initially clean Cu(111) with 1.5 F atoms added per nm², recoil ejection of Cu from the surface, kick along the outward normal to the Cu atom, which has 9 Cu-Cu and 1 Cu-F bonds to the surface and lies 1.40 Å below the highest atom, 0.66 nm² cell at 0 K by PBEsol on r2SCAN geometries (remark: the same calculation in r2SCAN missed its lab check on differences between elements' cohesive energies) => vertical dissociation energy for removing a neutral copper atom at fixed geometry 4.81 eV
gas-phase protolysis TiCpCl3 + CH3OH → Ti(CH3O)CpCl2 + HCl by ωB97X-D3(BJ) => bond length r(Ti–Cl) (reactant 1, reacting bond) 2.21 Å, MBO(Ti–Cl) for the reacting bond in the first reactant 1.14, Hirshfeld charge of Ti in the first reactant 0.35 e, r(H-O) for the reacting bond of reactant 2 0.96 Å, MBO of the reacting H–O bond in reactant 2 0.98
low-density amorphous InGaZnO4 (5.24 g/cm³), Ga atom (bonded to 4 O; 3.35 Å from the defect) at an O vacancy holding two H (charge 0; as two H on metals; the missing O was bonded to 2 In and 2 Zn; nearest metals Zn at 2.1 Å, In at 2.2 Å, Zn at 2.6 Å, In at 3.2 Å and Ga at 3.4 Å) by LAK on r2SCAN geometries (remark: such values missed their lab check; a learned potential made the glass; includes a lasting rearrangement of the glass) => C_Q (e²qQ/h) of ⁷¹Ga -14.8 MHz
gaseous GaMe2(NMe3), name: dimethyl(trimethylamine)gallium by B2GP-PLYP-D3(BJ)//ωB97X-D3(BJ) (remark: not checked against measurements) => vertical ionization energy 5.74 eV, adiabatic IE 4.65 eV, adiabatic electron affinity (EA_a) 0.38 eV, vertical detachment energy (VDE) of the anion 0.89 eV
two-atom system of uncharged Mn and Ge in free space, energies in the center-of-mass system, collision at zero impact parameter, lowest state found by scalar-relativistic MP2 (remark: not checked against measurements) => minimum interatomic separation R_min in a collision at 1 eV 1.913 Å, minimum interatomic separation R_min in a collision at 3 eV 1.773 Å, minimum interatomic separation R_min in a collision at 10 eV 1.531 Å, minimum interatomic separation R_min in a collision at 30 eV 1.259 Å, minimum interatomic separation R_min in a collision at 100 eV 0.999 Å, minimum interatomic separation R_min in a collision at 300 eV 0.769 Å
otherwise H-terminated Si(110), reaction SiHCl3(g) → SiHCl2* + Cl* (dissociative adsorption; SiHCl2 goes to the Ge atom and Cl to the Si atom) at two bonded surface atoms (bare Si and bare Ge), surface cell area 1.25 nm² by transition-state theory on r2SCAN+rVV10 (remark: this method missed its lab check on barriers) => log10 r (r in s⁻¹ per free site), from the gas phase at 1 Torr and 400 °C 0.9, log10 r (r in s⁻¹ per free site), from the gas phase at 1 Torr and 600 °C 0.9, log10 r (r in s⁻¹ per free site), from the gas phase at 1 Torr and 800 °C 1.0, log10 r (r in s⁻¹ per free site), from the gas phase at 1 Torr and 1000 °C 1.1, base-10 logarithm of the rate constant (s⁻¹) at 400 °C, with the adsorbed state as the initial state 9.6, base-10 logarithm of the rate constant (s⁻¹) at 600 °C, with the adsorbed state as the initial state 10.0
reaction MoH(CO)(g) + e⁻ → Mo(CO)⁺(g) + H⁻(g) + e⁻ by CCSD(T)//ωB97X-D3(BJ) (remark: not checked against measurements) => 0 K thermochemical threshold energy 8.42 eV
two-atom system of uncharged Si and Kr in free space, lowest-lying state found, unrestricted orbitals by scalar-relativistic ωB97M-V (remark: unlike r2SCAN's) => number of spin-up minus spin-down electrons with the atoms 0.6 Å apart 2, number of spin-up minus spin-down electrons with the atoms 0.7 Å apart 2
reaction 3/2 RhSi(s) + Rh(CH2CHCH2)3(g) → 1/2 Rh5Si3(s) + 21/4 C(s) + 15/4 CH4(g) by rev-vdW-DF2 (remark: this method missed its lab check, putting depositions too far uphill) => E_elec(products) − E_elec(reactants) -5.80 eV, reaction free energy ΔG(T = 200 °C, pi = 1 bar for each gas) -7.54 eV, reaction free energy ΔG(T = 300 °C, pi = 1 bar for each gas) -7.87 eV, reaction free energy ΔG(T = 400 °C, pi = 1 bar for each gas) -8.18 eV
anatase TiO2 with 1 Ti replaced by Be plus 1 Be interstitial per 16 f.u., stress-free, lowest-energy arrangement identified by r2SCAN+rVV10 (remark: this method missed its lab check; the rutile cell is partly reconstructed; the rutile cell can't hold a distortion that may lower it; these methods wrongly put other TiO2 phases below rutile) => energy relative to rutile 84.4 meV per formula unit
CH2CHCH adsorbed on Si-terminated tetragonal WSi2(112) by optB88-vdW//rev-vdW-DF2 (remark: the same calculation in rev-vdW-DF2 missed its lab check) => E_form using CH4 gas and H2 gas as references 2.32 eV
polar Pca2₁ HfO2 with cation-site fractions of 6.25% La and 6.25% Nb, (001) film, +2% biaxial strain, Hf28La2Nb2O64 SQS cell, single domain, axis 1 = long axis, axis 3 ∥ P (fluorite reference) by GGA-PBEsol (remark: not checked against measurements) => effective d33 of a film clamped by its substrate, along the film normal -7.04 pm/V
an O vacancy in amorphous In-Ga-Zn oxide (In:Ga:Zn = 2:1:1), 32 sampled sites that can trap electrons, Fermi level at the conduction band minimum by HSE (remark: a learned potential made the glass; not checked against measurements) => fraction of sites for which q = +2 is the stable charge state 78 %, fraction of sites for which q = 0 is the stable charge state 22 %
fluorine-terminated bixbyite-type In2O3(111) with a F surface density of 3.4 nm⁻², reaction In* + 3 F* + 2 HCl(g) → In vacancy + InFCl2(g) + 2 HF(g) at a top In atom (originally bonded to 3 O and 3 F), surface unit cell of 1.78 nm² by r2SCAN+rVV10 (remark: this method missed its lab check on which materials etch) => ΔE_overall per atom removed 5.39 eV
Zn at the (10-11)[1-210] symmetric tilt grain boundary in hcp Ru, Ru-site substitution, solute areal density 1.52 nm⁻² by r2SCAN + Landauer transport (remark: this method missed its lab check on pure metals' clean boundaries; may not be converged) => change in specific resistance relative to the clean grain boundary 0.178 fΩ m², specific resistance (resistance × area) 0.462 fΩ m², average reflection probability R 42.9 %, Landauer conductance divided by cross-sectional area 0.9280 ×10¹⁵ S/m²
zirconium nitride (Fm-3m), isolated 1.37 nm thick (100) slab, thickness of 6 atomic planes by PBEsol on rescaled r2SCAN geometries (remark: this method missed its lab check on elements' work functions) => workfunction ϕ 2.32 eV
adsorbed SiHF2 on the Si-terminated (011) surface of MnP-type RhSi (axis convention b < a < c) by RPBE//rev-vdW-DF2 (remark: the same calculation in rev-vdW-DF2 missed its lab check) => formation energy E_f with respect to gaseous HF, SiH4 and H2 -2.82 eV
wet-etch step in which aqueous OH⁻ breaks the Ge-O bond of the GeO2 cluster model Ge(OH)F2-OGe(OH)3, plus 3 explicit H2O, etchant conc. 1 M, proceeding associatively by LC-ωPBE-D3(BJ)/SMD//B3LYP-D4 (remark: this method missed its lab check) => activation free energy at 25 °C (largest rise from the reactants or any earlier minimum) 58.2 kJ/mol, lg(k/s⁻¹) per bond from Eyring theory at 25 °C and c(etchant) = 1 mol/L 2.6
the third transition state in the aqueous cleavage of the Ge-Ge bond of Ge(GeH3)(OH)2-GeH3 (a cluster model of germanium) by water (helped by NH3), 3 further explicit waters, etchant at 1 mol/L, associative path; at this point: H transfer by B3LYP-D4/C-PCM => germanium–germanium separation along the bond to the leaving group 4.152 Å, magnitude of the imaginary wavenumber 1406 1/cm
α-cristobalite SiO2(101) surface with a single-silanol density of 4.9 nm⁻², reaction O-Hf(NEtMe)3* → O-Hf(NEtMe)(NMeCHMe)* + HNEtMe (hydrogen transfer between ligands; following O-H* + Hf(NEtMe)4 → O-Hf(NEtMe)3* + HNEtMe; the grafted Hf is bonded to one O and one OH of the surface), surface cell area 1.63 nm² by r2SCAN+rVV10 (remark: not checked against measurements) => forward activation energy 1.42 eV
gaseous Si(NH2)(NMe2)3, name: aminotris(dimethylamino)silane by binary-encounter-Bethe (BEB) theory on Hartree-Fock orbitals with an ωB97M-V threshold (remark: not checked against measurements) => electron-impact TICS at 50 eV 26.5 Å², electron-impact TICS at 70 eV 28.4 Å², electron-impact TICS at 100 eV 27.8 Å², electron-impact TICS at 200 eV 22.2 Å², electron-impact TICS at 500 eV 13.1 Å², electron-impact TICS at 1000 eV 7.92 Å²
As2Ni4Y (P42/mnm), r2SCAN-relaxed structure by r2SCAN + Boltzmann transport with a constant relaxation time (remark: this method missed its lab check on Hall coefficients for a constant mean free path; a component's sign depends on the scattering that is assumed) => ordinary Hall coefficient R0 at 295 K in a weak field parallel to a (negative for electron-like carriers) 1.69 ×10⁻¹⁰ m³/C, low-field ordinary Hall coefficient RH at 295 K for B ∥ c 7.44 ×10⁻¹⁰ m³/C, directional mean of the ordinary Hall coefficient for ωcτ ≪ 1 at 295 K (RH < 0 for electrons) 3.61 ×10⁻¹⁰ m³/C
MoHCl3(ads) → MoCl3(ads) + H(ads) on the Mo(110) surface by harmonic transition-state theory on optB88-vdW//rev-vdW-DF2 (remark: the same calculation in rev-vdW-DF2 missed its lab check on barriers; further bonds break past the saddle) => lg(k_fwd/s⁻¹) at 200 °C 6.5, lg(k_fwd/s⁻¹) at 300 °C 7.8, lg(k_fwd/s⁻¹) at 400 °C 8.7, log10(k_rev/s⁻¹) at 300 °C, per site at unit coverages 12.1
vacuum-separated ZrO2 (100) slab containing 6 cation planes and constructed from the non-centrosymmetric orthorhombic structure (space group Pca2_1), clean (1×2) slab, [001] polar axis by PBEsol on r2SCAN+rVV10 geometries (remark: not checked against measurements) => specific surface energy (mean of both faces) 1.5 J/m^2, total energy relative to the bulk m-phase (P21/c) 442.3 meV per cation, polymorph energy of the bulk from which the slab was cut, measured from the monoclinic (P21/c) bulk 52.3 meV per cation, absolute electrostatic potential energy difference between the vacuum regions on either side of the slab 0.00 eV
rhodium (Fm-3m), O at a vacancy trap site, exposed to H2O and H2 at 1 bar each, equilibrium vacancy population, compound formation suppressed by RPBE on rescaled r2SCAN geometries (remark: not checked against measurements) => common logarithm of the equilibrium O-to-host atom ratio in solid solution at 100 °C -52.8, common logarithm of the equilibrium O-to-host atom ratio in solid solution at 400 °C -29.8, common logarithm of the equilibrium O-to-host atom ratio in solid solution at 800 °C -18.9
adsorbed CH3C(CH2)CH3 on Si-terminated Mo5Si3(110) by rev-vdW-DF2 (remark: this method missed its lab check on binding energies) => harmonic Gibbs free energy of adsorption at 10 Pa and 200 °C -0.01 eV, harmonic Gibbs free energy of adsorption at 10 Pa and 300 °C 0.27 eV, harmonic Gibbs free energy of adsorption at 10 Pa and 400 °C 0.54 eV
Al8Mo3 (C2/m), 0.2 at% Al above stoichiometry, axes chosen so that β = 101° by PBEsol + dilute-defect thermodynamics (remark: the same calculation in r2SCAN missed its lab check on diffusion in compounds) => Q_eff (E_f + Em) for diffusion via Al vacancies, ∥ a, 300 °C 3.64 eV, effective activation energy for Al interstitial-mediated diffusion along the a axis at 300 °C (formation + migration) 4.57 eV
Sc adatom on the CrB-type ScSi(010) surface with mixed Sc/Si termination, unreconstructed, termination with the lowest surface energy by r²SCAN (remark: not checked against measurements; uses lower magnetic states in which it wasn't relaxed) => ΔEf^eff vs. stoichiometric bulk at 300 °C 2.74 eV
surface-bound Mo(OH)Cl4 on silicon-terminated tetragonal MoSi2(112) by RPBE//rev-vdW-DF2 (remark: the same calculation in rev-vdW-DF2 missed its lab check) => formation energy taking Mo(s), HCl(g), H2O(g) and H2(g) as the reference states -2.48 eV
amorphous indium gallium zinc oxide with an atomic ratio of In:Ga:Zn = 1:1:2, In atom (neighbours O at 2.05, 2.07, 2.17, 2.20 and 2.22 Å; nearest metal Zn at 2.92 Å; 2.39 Å from the defect) at an O vacancy (charge +2; the missing O was bonded to 1 In and 3 Zn; nearest metals Zn at 2.0 Å, Zn at 2.0 Å, Zn at 2.3 Å, In at 2.4 Å and In at 3.3 Å) by r2SCAN ΔSCF (remark: not checked against measurements; a learned potential made the glass; includes a lasting rearrangement of the glass; without the cell's charged background, about 0.2 eV higher per unit of positive charge) => XPS chemical shift ΔEb of the In 3d level relative to its mean in the defect-free film 0.45 eV
fluorine-terminated m-ZrO2(-111) with a F surface density of 18.0 nm⁻², reaction Zr(C2H5)* + F* + Zn(C2H5)2(g) → Zr(C2H5)2* + ZnF(C2H5)(g) at a top Zr atom (originally bonded to already come out onto the surface, 6.4 Å from its site, and has 6 F), reconstructed surface, 1.33 nm² cell by ωB97M-V//r2SCAN+rVV10 (remark: not checked against measurements; includes a rearrangement of the surface; the surface has many rebuilt forms, and lower ones may exist; the surface is metastable, as it has a lower form) => ΔE_uptake of the ligand 1.33 eV
bare TiN(100) slab, reaction Ru(PhEt)(Et-chd) → Ru(PhEt)* + Et-chd* (Ru(PhEt)(Et-chd) = (1-ethyl-1,4-cyclohexadiene)(ethylbenzene)ruthenium) at a full inhibitor layer of bis(dimethylamino)dimethylsilane (bound by SiMe2(NMe2)2 → SiC4H12N* + C2H6N*; 1.1 per nm²), 1.78 nm² slab cell, gas phase at 10 Pa by transition-state theory on optB88-vdW//r2SCAN+rVV10 (remark: not checked against measurements; a by-product's leaving isn't counted; a spectator ligand has slipped on or left its metal; a structure isn't fully relaxed; from a constrained structure, not a true saddle; its electronic state is in doubt; with estimated vibrations) => log10 of the site-normalised net rate (s⁻¹) at 150 °C, parallel reactions not considered -21.6, log10 of the site-normalised net rate (s⁻¹) at 250 °C, parallel reactions not considered -17.7, log10 of the site-normalised net rate (s⁻¹) at 350 °C, parallel reactions not considered -15.1